DFT results

| crystal | system | theory | result |
|---|---|---|---|
| an isolated pair of neutral Li and K atoms | lowest electronic state found, spin-unrestricted | scalar-relativistic r2SCAN | ⟨S²⟩ value at R = 2 Å 0.00; ⟨S²⟩ value at R = 2.2 Å 0.00; ⟨S²⟩ value at R = 2.4 Å 0.00; ⟨S²⟩ value at R = 2.6 Å 0.00; ⟨S²⟩ value at R = 2.8 Å 0.00 |
| isolated neutral Al–Hf diatomic system | lowest electronic state found, spin-unrestricted | scalar-relativistic r2SCAN | ⟨S²⟩ value at R = 1.2 Å 0.79; ⟨S²⟩ value at R = 1.3 Å 0.79; ⟨S²⟩ value at R = 1.4 Å 0.79; ⟨S²⟩ value at R = 1.5 Å 0.79; ⟨S²⟩ value at R = 1.6 Å 0.79; ⟨S²⟩ value at R = 1.8 Å 0.81 |
| isolated neutral Mg–Ir diatomic system | lowest electronic state found, spin-unrestricted | scalar-relativistic r2SCAN | ⟨S²⟩ value at R = 0.25 Å 0.75; ⟨S²⟩ value at R = 0.3 Å 0.75; ⟨S²⟩ value at R = 0.35 Å 0.76; ⟨S²⟩ value at R = 0.4 Å 0.76; ⟨S²⟩ value at R = 0.45 Å 0.76; ⟨S²⟩ value at R = 0.5 Å 0.76 |
| isolated neutral Ni–Au diatomic system | lowest electronic state found, spin-unrestricted | scalar-relativistic r2SCAN | ⟨S²⟩ value at R = 1.4 Å 0.76; ⟨S²⟩ value at R = 1.5 Å 0.76; ⟨S²⟩ value at R = 1.6 Å 0.79; ⟨S²⟩ value at R = 1.8 Å 0.84; ⟨S²⟩ value at R = 2 Å 0.88; ⟨S²⟩ value at R = 2.2 Å 0.92 |